Simulation summary

InGa₄AlSb₆ (indium gallium aluminum antimonide) (P3m1), Zn-for-Ga substitution (site 4 of 4), substitution level 1/12 | GGA-PBE | lattice parameter along the a axis 4.444 Å | lattice parameter c 21.78 Å | mean dopant–neighbour distance over the 4 closest atoms 2.673 Å | volume change per atom -0.402 %
Al3GaP4 (P-43m), neutral P interstitial, 32-atom cell, from the pure elements | PET-OMat-S (machine-learned potential) | defect formation enthalpy ΔHf 3.18 eV
ordered Ta₀.₅Nb₀.₅C (P6̄m2), (112̄0) surface plane, 5.6 Å thick layer | PET-OMat-S (machine-learned potential) | γ_surf 1.86 J m-2
Li2ZrRh4Bi (R-3m), Ag substituting for Rh (14-fold site), 25% Ag | GGA-PBEsol | electronic DOS in a window of about ±0.4 eV centered on the Fermi energy 0.418 states/eV per atom